* rhombohedral Cu3C (No. 167): r2SCAN meta-GGA calculated bandgap energy 0.0 eV
* monoclinic BaSrCa4SeTe5 (No. 8), 1/1 superlattice: r2SCAN meta-GGA (remark: doubtful) electron effective mass 0.37 m0
* orthorhombic NiPtAl4 (No. 59), 2/2 superlattice: SCAN+rVV10 heat of formation -0.8 eV per atom
* Cs2LaScCd2S6 (Amm2), 2 + 2 superlattice: r2SCAN meta-GGA calculated density 4.109 g/cm^3, mean NN distance 2.723 Å, lattice parameter a 21.66 Å, b lattice parameter 4.155 Å, cell parameter along the c axis 15.57 Å, mean separation ⟨d⟩ between lanthanum and its 6 closest neighbors 2.910 Å